Simulation summary

Formula, Space group, Case, Functional, Remark, Result
zinc(II) oxide, "P63mc, #186", "brittle cleavage parallel to the (0001) crystallographic plane, wurtzite structure, cut between atomic planes 1.98 Å apart, with Zn outermost on one side and O on the other", DFT (r2SCAN), not checked against measurements, critical cleavage stress σc for rigid separation 29.3 GPa; critical opening δc at peak cohesive stress 0.45 angstrom
hafnium zirconate, "Pc, #7", "Si on the Hf site next to an O vacancy defect, on the O site with 2 Hf + 1 Zr neighbours at a mean 2.11 Å, net spin 0 μB at charge 0 and 1 μB at charge -1, in a metastable form at charge 0", DD-r²SCAN, -, mass-weighted displacement ΔQ between charge states 0 and -1 4.63 amu^½ Å; maximum displacement of any atom between the q = 0 and q = -1 geometries 0.62 angstrom
Ge vacancy near the interface of pseudomorphic Ge on Si(001), -, "2.2 Å into the Ge from interface 1, at a site bonded to 4 Ge, Fermi level at the VBM of Ge, against Ge", HISS, one site in one model; not checked against measurements, defect formation energy in charge state 0 2.65 eV; defect formation energy in charge state -1 2.83 eV; defect formation energy in charge state -2 3.35 eV
InAl3As4 (indium aluminum arsenide), "P-43m, #215", "H on the As site, an ordered alloy", r²SCAN with HSE06 band edges, -, transition level ε(2+/0) measured from the VBM 0.70 eV; transition level ε(2+/0) measured down from the CBM 1.45 eV; transition level ε(0/1-) measured from the VBM 1.52 eV; transition level ε(0/1-) measured down from the CBM 0.63 eV; transition level ε(1-/2-) measured from the VBM 1.80 eV; transition level ε(1-/2-) measured down from the CBM 0.35 eV
"the second intermediate in the aqueous cleavage of the Zn-O bond of Zn(OH)(H2O)2-OSn(OH)3 (a cluster model of an oxide of In, Ga, Zn or Sn, such as IGZO or ITO) by HF2⁻", -, "3 further explicit waters, etchant at 1 mol/L, a path on which the metal first binds the new group; at this point: with the bond whole and a new group other than water on the metal", ωB97M-V/SMD//B3LYP-D4, -, WBI(Zn–O_leaving) 0.14
monoclinic zirconium oxide, -, "Nb on the Zr site next to an O vacancy defect, charge +2, spin 1/2, on the O site with 3 Zr at a mean 2.09 Å, about C1 symmetry, nucleus: O with 1 Nb at 1.93 Å and 2 Zr at 2.18 to 2.24 Å, 1.93 Å from the atom with the most spin", hybrid DFT (HSE06), "the sign means little, as η is near 1", ¹⁷O quadrupole coupling constant 1.65 MHz; asymmetry of the EFG tensor 0.92
"indium zinc oxide (amorphous, 1 In per 2 Zn)", -, "O atom (bonded to 1 In and 2 Zn at 1.90 to 2.07 Å), defect-free, quenched sample 6", LAK on r²SCAN geometries, such values missed their lab check; a learned potential made the glass, ¹⁷O quadrupole coupling constant (C_Q) 4.99 MHz
"zinc and hafnium co-doped Al0.67Sc0.33N, hexagonal BN-like polymorph with planarity enforced, 8.33% and 8.33% of cation sites respectively", -, "stress-free, one quasi-random Al24Sc16Hf4Zn4N48 cell", HSE06 on r²SCAN+rVV10 geometries, not checked against measurements, "E_VBM − E_VBM(wurtzite), aligned at the anions 0.72 eV; shift of the conduction band minimum from its wurtzite-phase value, referenced to the anions -0.43 eV"
ZnInGaO4, R3m, "Co on Zn's site, ordered model, charge +1, 4 unpaired electrons, no free-carrier scattering, 1e20 defects/cm³", HSE06 (partly with r²SCAN force constants) + T-matrix and Boltzmann transport, "the same calculation in r2SCAN missed its lab check on dopants that give free carriers; the defect's scattering is probably a little low; leaves out scattering by the defect's spin or reorientation; the change in the bonds probably reaches beyond the atoms calculated; the real, disordered material conducts heat much less well", average rate of phonon scattering by defects at 0.5 THz from bond-stiffness changes alone 0.0045 ns⁻¹; average rate of phonon scattering by defects at 1 THz from bond-stiffness changes alone 0.093 ns⁻¹; average rate of phonon scattering by defects at 1.5 THz from bond-stiffness changes alone 0.77 ns⁻¹; average rate of phonon scattering by defects at 2 THz from bond-stiffness changes alone 5.2 ns⁻¹; average rate of phonon scattering by defects at 3 THz from bond-stiffness changes alone 31 ns⁻¹; average rate of phonon scattering by defects at 4 THz from bond-stiffness changes alone 27 ns⁻¹
"interstitial germanium impurity in amorphous hydrogenated silicon-rich nitride (SiN:H, 13% H)", -, Fermi level at mid-gap, DFT (r2SCAN), not checked against measurements; the glass is a bond-switching model; no lower charge was tried, minimum-energy charge state q 0.00 e
an extra Ge atom in amorphous Si2N2O, -, "charge 0, mean over cells' lowest sites", DFT (r2SCAN), a learned potential made the glass; the guest binds to a flaw of the glass in some cells, q_Bader(Ge) 0.74 e; net magnetic moment (spin) 0.0 Bohr magnetons
amorphous In-Ga-Zn oxide (In:Ga:Zn = 2:3:1), -, "Zn atom (bonded to 5 O; 3.98 Å from the defect) at an O vacancy (charge 0; the missing O was bonded to 2 In, 1 Ga and 1 Zn; nearest metals Zn at 1.6 Å, Ga at 1.7 Å, In at 2.4 Å, In at 2.6 Å and In at 3.5 Å)", HSE06 on r²SCAN geometries, such values missed their lab check; a learned potential made the glass, ⁶⁷Zn quadrupolar coupling constant C_Q 37.5 MHz
amorphous phase of In-Ga-Zn-O with 10:1:1 cation stoichiometry, -, "O atom (bonded to 3 In and 1 Zn; 3.61 Å from the defect) at interstitial H (charge -1; as a hydroxyl; nearest metals In at 2.6 Å, In at 2.6 Å, In at 2.8 Å, In at 2.9 Å and Zn at 2.9 Å)", HSE06 on r²SCAN geometries, "such values missed their lab check; a learned potential made the glass; metals trap two of the electrons, and in HSE06 such forms are almost never as stable as charge +1; includes a lasting rearrangement of the glass; the sign means little, as η is near 1", ¹⁷O quadrupole coupling constant (C_Q) -1.69 MHz
wurtzite Zn0.67Mg0.33O with Si on 2.08% of the cation sites and compensating vacancies on 2.08% of the cation sites, -, "stress-free, one quasi-random Zn30Mg16SiO48 cell", r²SCAN+rVV10, -, "average volume per cation 23.35 Å3; c/a axial ratio 1.589; average internal cell parameter u, in units of c 0.3834"
(-201) slab in vacuum with 6 cation layers cleaved from bulk θ-Al2O3 (space group C2/m), -, "indexed on a 11.8 × 2.9 × 5.6 Å cell, 2×1 cell, with 4 H2O taken up on each face per 41 Å² cell", r²SCAN+rVV10, not checked against measurements, "separation of cation layers 1 and 2 (layer 1 outermost, mean of the two faces) 1.748 angstrom; separation of cation layers 2 and 3 (layer 1 outermost, mean of the two faces) 2.790 angstrom; separation of cation layers 3 and 4 (layer 1 outermost, mean of the two faces) 1.750 angstrom"
α-cristobalite SiO2(101) with 4.9 single silanols per nm², -, "band of the O-H stretch of OH bonded to Hf and Si (one mode per cell) at the reacting site before the step Hf-O-H* + TiCl4 → Hf-O-TiCl3* + HCl (earlier: HfCl4 binds at O-H and loses Cl as HCl, then H2O replaces the grafted group's Cl with OH, releasing HCl (three times)), 1.6 nm² cell", r²SCAN+rVV10, such values missed their lab check in r2SCAN+rVV10, wave number (harmonic) 3693 cm^-1; fundamental frequency in the Morse oscillator model 3501 cm^-1; harmonic band position after H → D exchange 2688 cm^-1
reaction [Ca(C2O4)(H2O)6] + H2O ⇌ [Ca(C2O4)(OH)(H2O)6]⁻ + H⁺ in aqueous solution, -, "ligand, in any protonation state: oxalate", r²SCAN-D4/SMD//B3LYP-D4 with no outer waters and a literature proton hydration energy, the same calculation in ωB97M-V/SMD missed its lab check; the method's mean absolute error on like measurements is 4.0 log units, pK_a at 25 °C 18.4
WO2Cl2(g) + CH3CH(CH3)OH(g) → WO2(CH3CH(CH3)O)Cl(g) + HCl(g), -, -, PBE0-D3(BJ)//ωB97X-D3(BJ), the same calculation in ωB97M-V missed its lab check on activation energies, "Δ‡H at 298 K (singlet PES, referenced to separated reactants) 5.2 kJ/mol"
wurtzite AlN, P63mc, "Tc on Al's site, charge -2, spin 2, about Cs symmetry, nucleus: Al with 4 N at 1.81 to 1.90 Å, 3.24 Å from the atom with the most spin", PBEsol on HSE06 geometries, -, quadrupole coupling constant CQ(²⁷Al) -4.89 MHz; ∫(ρ↑ − ρ↓) dV over the atom's Voronoi cell 0.018 electrons
clean anatase TiO2(101) surface, -, "I atom (bonded to Hf) of intact adsorbed HfI4, coverage 0.86 per nm²", r²SCAN+rVV10, -, r(I-Hf) 2.80 angstrom; height z (z = 0 at the top heavy atom of the adsorbate-free surface) 4.3 angstrom
amorphous phase of In-Ga-Zn-O with 1:1:4 cation stoichiometry, -, "O atom (bonded to 1 In and 3 Zn; 3.86 Å from the defect) at interstitial H (charge +1; as a hydroxyl; nearest metals Zn at 2.4 Å, Zn at 2.5 Å, Zn at 2.5 Å, Zn at 2.7 Å and In at 3.2 Å)", DFT (r2SCAN), "such values missed their lab check; a learned potential made the glass; the sign means little, as η is near 1", ¹⁷O quadrupole coupling constant (C_Q) -1.00 MHz; asymmetry ηQ of the quadrupole coupling tensor 0.94
an O vacancy with added H near the interface of orthorhombic Hf0.5Zr0.5O2(100) on amorphous SiO2, -, 3.0 Å into the orthorhombic Hf0.5Zr0.5O2 from interface 1, hybrid DFT (HSE06), one site in one model; a metastable level; the passivant doesn't stay bonded at the defect; a nearby site is lower; a lower state of another sort isn't counted; this method missed its lab check, "E(+2/+1) − Ev, orthorhombic Hf0.5Zr0.5O2 1.38 eV"
amorphous phase of In-Ga-Zn-O with 1:3:6 cation stoichiometry, -, "Zn atom (bonded to 5 O; 3.70 Å from the defect) at an O vacancy (charge +2; the missing O was bonded to 1 Ga and 2 Zn; nearest metals Zn at 2.3 Å, Zn at 2.4 Å, Ga at 2.5 Å, Zn at 2.9 Å and Ga at 3.0 Å)", DFT (r2SCAN), such values missed their lab check; a learned potential made the glass, ⁶⁷Zn quadrupolar coupling constant C_Q 14.1 MHz; asymmetry ηQ of the quadrupole coupling tensor 0.36
gaseous CF4, -, name: carbon tetrafluoride, binary-encounter-Bethe (BEB) theory on G0W0 levels//ωB97X-D3(BJ), not checked against measurements, 20 eV total electron ionisation (EI) cross-section 0.416 Å²; 30 eV total electron ionisation (EI) cross-section 2.10 Å²; 50 eV total electron ionisation (EI) cross-section 4.27 Å²; 70 eV total electron ionisation (EI) cross-section 5.31 Å²; 100 eV total electron ionisation (EI) cross-section 5.88 Å²; 200 eV total electron ionisation (EI) cross-section 5.62 Å²
the gas-phase abstraction Ru(CH3)Cp(CO)2 + O → Ru(CH2)Cp(CO)2 + OH, -, -, ωB97M-V//ωB97X-D3(BJ), this method missed its lab check on transition metals' reaction enthalpies, enthalpy change of the reaction at 298 K -13.9 kJ/mol; ΔG of reaction at 100 °C and 1 bar -28.4 kJ/mol; ΔG of reaction at 200 °C and 1 bar -32.5 kJ/mol; ΔG of reaction at 300 °C and 1 bar -36.7 kJ/mol; ΔG of reaction at 400 °C and 1 bar -41.0 kJ/mol
nitrogen vacancy with added fluorine near the interface of pseudomorphic Al0.25Ga0.75N on GaN(0001), -, "1.0 Å into the Al0.25Ga0.75N from interface 1, the Ga face, (0001), of GaN against Al0.25Ga0.75N", hybrid DFT (HSE06), one site in one model, "total spin magnetic moment (q = 0) 0.00 Bohr magnetons; distance from the F atom to its nearest bonded neighbor, Ga, in the 0 charge state 1.915 angstrom; q_IAO(F), charge state 0 -0.45 e"
wurtzite GaN, P63mc, "Be on Ga's site next to Zn on Ga's site, charge -1, spin 1/2, about C1 symmetry, nucleus: Ga with 4 N at 1.94 to 1.97 Å, 3.45 Å from the atom with the most spin", r²SCAN on HSE06 geometries, the isotropic part lacks core polarization; in a test radical the isotropic part was over 25% off the all-electron value, isotropic hyperfine parameter a(⁶⁹Ga) -20.4 MHz; Ga-69 dipolar hyperfine constant A_dip (A∥ = A_iso + 2A_dip) 0.57 MHz
RP-phase Ba4Zr3O10, -, "(001) film at +2% biaxial strain, space group Cmce, the ideal Ruddlesden-Popper cell's axes a ≤ b, single domain at 0 K and fixed strain", DFT-LDA, not checked against measurements; its symmetry isn't settled, mean zero-frequency dielectric permittivity ε(0) 85.8; out-of-plane static dielectric constant 24.3; εs along a 117; static relative permittivity along the b axis 117; static relative permittivity along the c axis 24.3
LiF (100), -, "ligand transfer F* + SiHCl(CH3)2 → H* + SiFCl(CH3)2, which hands H to a top Li atom (originally bonded to 5 F), 1.18 nm² cell", rev-vdW-DF2//r²SCAN+rVV10, not checked against measurements, "adsorption energy of the reactant in the initial state, negative when bound -0.26 eV; E_rxn for the most stable form of the surface found, isolated reactants to isolated products 1.19 eV"
reaction of adsorbed SiBr with adsorbed H to form adsorbed HBr and adsorbed Si on tungsten (110), -, -, optB88-vdW//rev-vdW-DF2, not checked against measurements, "surface reaction energy ΔE, each adsorbate in its own cell 1.62 eV"
glassy Ga2O3, -, "O atom (neighbours Ga at 1.89 Å (which has 4 O), Ga at 1.91 Å (4 O), Ga at 2.01 Å (5 O); 1.68 Å from the defect) at an O vacancy (charge +2; the missing O was bonded to 3 Ga; nearest metals Ga at 1.6 Å, Ga at 2.0 Å, Ga at 2.1 Å, Ga at 3.6 Å and Ga at 3.6 Å)", r²SCAN with a full core hole, such values missed their lab check; a learned potential made the glass; includes a lasting rearrangement of the glass, shift in the O K-edge absorption threshold with respect to the same atom without the defect 0.43 eV; E_centroid(with defect) − E_centroid(without defect) for the same atom's O K-edge absorption -0.41 eV
Al(N(CH3)2)2Cl adsorbed on Al-terminated D0₂₃-ZrAl3(110), -, -, optB88-vdW//rev-vdW-DF2, the same calculation in rev-vdW-DF2 missed its lab check on binding energies, "harmonic ΔG_ads at 200 °C, 10 Pa -1.44 eV; harmonic ΔG_ads at 300 °C, 10 Pa -1.12 eV; harmonic ΔG_ads at 400 °C, 10 Pa -0.81 eV"